First-principles data

crystal, symmetry, system, method, result
potassium rhodium selenide (KRhSe2), R3m, -, PET-OMAD-S (machine-learned potential), GH 27.20 GPa; modulus of elasticity (Hill average) 70.24 GPa; elastic modulus C11 107.8 GPa; elastic modulus C12 44.60 GPa; elastic modulus C13 35.39 GPa; elastic modulus C33 71.49 GPa
BiSb3S6, Cm, under an applied pressure of 0.5 GPa, rVV10, relative volume change -1.777 %